DFT results

We ran r2SCAN+U on orthorhombic TiHf₂O₅ [Pnma] and found that its average volume per atom is 12.9 A^3/atom.
When trigonal AlMo₂B₃O₉ [P321] is calculated with r2SCAN+U, the average volume per atom is 9.4 A^3/atom.